First-principles data

At the RPBE level, O diffusion along the Σ9 (114)[1-10] symmetric tilt grain boundary in bcc Nb (remark: the same calculation in r2SCAN missed its lab check) shows a segregation energy from the Nb lattice interior, most stable bulk site as reference (negative = stable segregation) of 0.04 eV.